Calculated properties

[PBE] TiZrHf2Te8 (space group P2/m, No. 10) (remark: doubtful: it includes the strain energy of another functional's geometry): energy of mixing ΔE_mix (reference states: Hf3TiTe8 and Zr3TiTe8, both in space group P2/m) = -0.390 meV/atom